{"compound": "LiHF2", "space_group": "R-3m, rhombohedral", "system": "(01-12) facet, terminated by F over LiH, from the bulk band edges", "method": "r²SCAN", "ionization energy [eV]": 9.36}
{"compound": "AgPO3", "space_group": "P21/c", "system": "S on O's site, site 4e at 0.12 0.49 0.67, in the growth that favours it most", "method": "r²SCAN with HSE06 band edges", "formation energy with Fermi level at valence band top (charge 0) [eV]": 0.45}
{"compound": "2H-YCuO2", "space_group": "P63/mmc", "system": "interstitial Cu", "method": "r²SCAN with HSE06 band edges", "remark": "further charges may be stable", "unpaired electrons (charge +1)": 0.00, "unpaired electrons (charge 0)": 1}
{"compound": "Sr3Al3Ge2SbO14", "space_group": "P321, trigonal", "system": "substitutional W impurity at the Sb site", "method": "HSE06", "transition level above valence band (+1/0) [eV]": 3.84, "transition level below conduction band (+1/0) [eV]": 1.63, "transition level above valence band (0/-1) [eV]": 4.92, "transition level below conduction band (0/-1) [eV]": 0.54}
{"compound": "1T-SiTe2", "system": "neutral Te vacancy, Te-rich conditions", "method": "r²SCAN+rVV10", "formation energy [eV]": 0.59}
{"compound": "Ca3AsCl3", "space_group": "Pm-3m, cubic", "system": "native Cl interstitial", "method": "r²SCAN+rVV10 with HSE06 band edges", "remark": "further charges may be stable", "unpaired electrons (charge 0)": 1, "unpaired electrons (charge -1)": 0.00}
{"compound": "α-ThSi2-type LaSi2", "system": "(101) facet, terminated by La over Si", "method": "r²SCAN", "surface energy [J/m²]": 0.98}
{"compound": "MgSn(BO3)2", "space_group": "R-3", "system": "Si on B's site, in the growth that favours it most", "method": "r²SCAN with HSE06 band edges", "formation energy with Fermi level at valence band top (charge +1) [eV]": -1.29, "formation energy with Fermi level at valence band top (charge 0) [eV]": 3.17, "formation energy with Fermi level at valence band top (charge -1) [eV]": 8.82}
{"compound": "monoclinic HfO2", "system": "substitutional S impurity at the O site complexed with a N interstitial", "method": "HSE06", "remark": "S_O–N_i(+8) may not be converged; S_O–N_i(+6) may not be converged; S_O–N_i can rearrange into a lower defect; a level of S_O–N_i may be missing", "transition level above valence band (+8/+6) [eV]": 0.57, "transition level below conduction band (+8/+6) [eV]": 5.11}
{"compound": "diamond-cubic Si", "system": "W_i diffusion, q=0", "method": "r²SCAN", "remark": "At the highest saddle the closed shell isn't the lowest electronic state; If the spin changes on the way, to 2 unpaired electrons, the barrier in r2SCAN could be as low as 2.33 eV; If the spin changes on the way, to 2 unpaired electrons, the barrier in HSE06 could be as low as 2.27 eV; If the spin changes on the way, to 4 unpaired electrons, the barrier in r2SCAN in the smaller cell could be as low as 2.49 eV", "migration barrier (in all three dimensions) [eV]": 2.67}
{"compound": "Al2S3", "space_group": "I41/amd", "system": "Mg on Al's site, site 8e at 0 0.25 0.2", "method": "DD-RSH-CAM", "remark": "further charges may be stable", "transition level above valence band (0/-1) [eV]": 0.61, "transition level below conduction band (0/-1) [eV]": 2.46}
{"compound": "cristobalite-type BAsO4", "system": "substitutional N impurity at the O site", "method": "r²SCAN with HSE06 band edges", "remark": "further charges may be stable", "transition level above valence band (+3/+1) [eV]": 1.09, "transition level below conduction band (+3/+1) [eV]": 5.77, "transition level above valence band (+1/0) [eV]": 1.33, "transition level below conduction band (+1/0) [eV]": 5.53, "transition level above valence band (0/-1) [eV]": 3.61, "transition level below conduction band (0/-1) [eV]": 3.25}
{"compound": "NiSi64", "space_group": "P-43m, cubic", "system": "(100) facet, terminated by 8 Si over NiSi8, from the bulk band edges", "method": "HSE06", "electron affinity [eV]": 4.01}
{"compound": "Ag4Cu3F10", "space_group": "I4/mmm", "system": "(001) surface, ending in F over Ag", "method": "r²SCAN", "moment within spheres of topmost atoms (Cu) [μB]": 0.81}
{"compound": "Nb2S", "space_group": "P4/nmm, tetragonal", "system": "(001) facet, terminated by S over Nb", "method": "r²SCAN+rVV10", "work function [eV]": 4.17}
{"compound": "zincblende MgSe", "space_group": "F-43m, cubic", "system": "substitutional Co impurity at the Mg site, growth conditions giving the lowest defect formation energy", "method": "r²SCAN+rVV10 with HSE06 band edges", "remark": "further charges may be stable", "formation energy with Fermi level at valence band top (charge +2) [eV]": 0.17, "formation energy with Fermi level at valence band top (charge +1) [eV]": -0.13, "formation energy with Fermi level at valence band top (charge 0) [eV]": 0.34, "formation energy with Fermi level at valence band top (charge -1) [eV]": 3.56}